First-principles data

Calculations on an In atom (bonded to 5 O at 2.03 to 2.30 Å) in amorphous InGaZnO4 of low density (4.75 g/cm³) (defect-free, quenched sample 1) with LAK on r²SCAN geometries (remark: such values missed their lab check, which had only other elements; a learned potential made the glass) yield a C_Q(¹¹⁵In) of -312 MHz.